First-principles data

HSE06 ΔSCF predicts that a Si atom (bonded to 1 B at 2.07 Å and 3 Si at 2.36 to 2.40 Å; bonded to the added B; 0.8 Å into the Si from the interface) at a Si dangling bond (backed by two O and one Si) with B in place of the Si (charge 0; 1.0 Å into the amorphous SiO2 from the interface) in a stack of SiO2 film on the Si(110) substrate (remark: atoms' shifts narrowly missed their lab check; one small model of the interface; the frozen core made Si's shifts 12% too large in test molecules) has a core-level Si 2p binding-energy shift (relative to the mean line inside the Si without the defect) of -0.13 eV.
PBEsol ΔSCF on HSE06 geometries gives a Si atom (bonded to 3 O at 1.63 to 1.66 Å and 1 Si at 2.56 Å; 1.4 Å from the defect's centre; 3.2 Å into the amorphous SiO2 from the interface) at an O vacancy (charge 0; 2.2 Å into the amorphous SiO2 from the interface) in a stack of SiO2 on Si0.75Ge0.25(001) strained to Si (remark: atoms' shifts narrowly missed their lab check; one small model of the interface; the alloy is an ordered stand-in; the frozen core made Si's shifts 12% too large in test molecules; includes this model's interface dipole) a core-level Si 2p binding-energy shift (relative to the mean line inside the Si0.75Ge0.25 without the defect) of 3.40 eV, an initial-state part of the Si 2p shift (relative to the mean line inside the Si0.75Ge0.25 without the defect) of 1.82 eV and a final-state (screening) part of the Si 2p shift (relative to the mean line inside the Si0.75Ge0.25 without the defect) of 1.58 eV.